Computed values

formula & space group & case & theory & remark & result \\
\hline
Mg₂CdSnZn₄O₈ & P1 & - & DFT-PBEsol & - & hole mass (harmonic mean over directions) 1.668 m_e; energy of mixing from MgCdZn2O4 and MgSnZn2O4 in the P1 structure -13.56 meV/atom \\
2H-WSSe & - & - & r2SCAN+rVV10 & - & hole mass (harmonic mean over directions) 0.673 m_e \\
SnBiSbTe₄ & R3m & - & LAK & - & hole mass (harmonic mean over directions) 0.056 m_e \\
Y2ScAlO6 & R-3 & - & vdW-DF-C09 & - & hole mass (harmonic mean over directions) 0.940 m_e \\
ordered Sc₀.₅In₀.₅N & R3m & - & DFT-r2SCAN & - & hole mass (harmonic mean over directions) 0.925 m_e \\
NiTiCl6 & R3 & sheet, 1 layer & PBE+D3(BJ) & doubtful & hole mass (harmonic mean over directions) 3.829 m_e \\
Cs₂Zn₂B₂AsP₃O₁₆ & P1 & - & DFT-PBE & doubtful & hole mass (harmonic mean over directions) 5.834 m_e \\
InGaAl₂O₆ & Cm & - & PBE+D3(BJ) & - & hole mass (harmonic mean over directions) 2.887 m_e \\